When silicon carbide in No. 186 (6H polytype, [10-10] uniaxial tension, all other stress components zero) is calculated with r2SCAN meta-GGA, the Si-C bond length (most elongated bond of this type) under a tensile strain of 12.5% is 2.080 Å, the Si-C bond length (most elongated bond of this type) under a tensile strain of 15% is 2.144 Å, the Si-C bond length (most elongated bond of this type) under a tensile strain of 17.5% is 2.226 Å, the Si-C bond length (most elongated bond of this type) under a tensile strain of 18.8% is 2.277 Å and the Si-C bond length (most elongated bond of this type) under a tensile strain of 20% is 2.336 Å.